DFT results

- Ni2Zr2Ge (space group P4/mbm, No. 127): r2SCAN unscreened Drude plasma frequency ħω_p 3.90 eV, smallest principal value of unscreened ħω_p 2.67 eV, energy of the lowest-lying plasmon 17.06 eV, solar-weighted absorptance of an optically thick sample 41 %, visible light transmittance of a 10 nm film 18 %, energy width ΔE of the hyperbolic window 0.00 eV
- Rb2ScNpSe4 (space group P2/m): r²SCAN+rVV10 conduction-band effective mass 0.67 m_e